Q: What does r²SCAN give for Ba2BN2F [Pnma] (partner: Ag(001))?
A: The r2SCAN work of adhesion to Ag(001) is 0.39 J/m2.

Q: What does r2SCAN+rVV10 with HSE06 band edges give for a WN(0001) (P-6m2)/YScO3(110) (Pnma) Schottky contact (remark: this method failed a lab check: a barrier's change between two metals on one substrate)?
A: The Schottky barrier to the conduction band is 2.48 eV and the Schottky barrier to the valence band is 3.82 eV.

Task: estimate the r2SCAN+rVV10 result for Ir(001) in contact with zircon-structured ZrSiO4(101).
Answer: interfacial distance 2.08 angstrom

Task: estimate the r2SCAN+rVV10 result for V2O5(001) (P21/m)/CdS(10-10) (P63mc).
Answer: ideal work of separation 0.250 J/m2, closest atomic contact across the interface 2.33 angstrom and interfacial dipole shift 0.904 eV

Q: What does r2SCAN+rVV10 give for CaHI(001) (P4/nmm)/BN(0001) (P63/mmc)?
A: The ideal work of separation is 0.252 J/m2, the closest atomic contact across the interface is 3.61 angstrom and the interfacial dipole shift is 0.261 eV.

Q: What does r2SCAN+rVV10 with HSE06 band edges give for InSe(0001) (P63/mmc) with a CdGeAs2(110) (I-42d) overlayer?
A: The valence band offset Ev(film) − Ev(substrate) is 0.601 eV and the conduction band offset Ec(film) − Ec(substrate) is -0.0668 eV.

Task: estimate the r2SCAN+rVV10 with HSE06 band edges result for I41/amd ZrSiO4(100) on Pbam Ca2SnO4(010).
Answer: valence band offset Ev(film) − Ev(substrate) -0.484 eV and conduction band offset Ec(film) − Ec(substrate) 1.53 eV

Q: What does HSE06 with spin–orbit coupling give for the interface of InxGa1−xAs (x = 0.875) with InxAl1−xAs (x = 0.5), strained to InAs (001)?
A: The conduction band offset Ec(second layer) − Ec(first layer) is 0.625 eV, the valence band offset Ev(first layer) − Ev(second layer) is 0.146 eV, the calculated band gap of the first layer is 0.256 eV and the calculated band gap of the second layer is 1.03 eV.

Q: What does r2SCAN+rVV10 with HSE06 band edges give for BiGaO3(100) (Pcca) with a GaN(10-10) (P63mc) overlayer, lattice match 2?
A: The valence band offset Ev(film) − Ev(substrate) is 0.461 eV and the conduction band offset Ec(film) − Ec(substrate) is 0.720 eV.

Task: estimate the r2SCAN+rVV10 with HSE06 band edges result for BiOCl(001) (P4/nmm) with a LiF(100) (Fm-3m) overlayer.
Answer: valence band offset Ev(film) − Ev(substrate) -1.03 eV and conduction band offset Ec(film) − Ec(substrate) 7.45 eV

Experimentally, Ag on GaN has a Schottky barrier for electrons of 0.82 eV (I-V).
Task: estimate the r2SCAN+rVV10 with HSE06 band edges result for Fm-3m Ag(111) on P63mc GaN(11-20) (remark: this method failed a lab check: a barrier's change between two metals on one substrate).
Answer: Schottky barrier to the conduction band 1.07 eV and Schottky barrier to the valence band 2.12 eV

Task: estimate the r2SCAN+rVV10 with HSE06 band edges result for P42/m PdS(101) on F-43m BeSe(110).
Answer: valence band offset Ev(film) − Ev(substrate) 0.449 eV and conduction band offset Ec(film) − Ec(substrate) -2.01 eV